DFT results

Q: What does PBEsol ΔSCF on r²SCAN+rVV10 geometries give for a clean α-Al₂O₃(0001) slab (remark: its calibration, in a metal, may not carry over)?
A: The core-level Al 2p3/2 binding energy (interior line, about 3 Å deep, from the vacuum level, calibrated to one measured line) is 78.47 eV.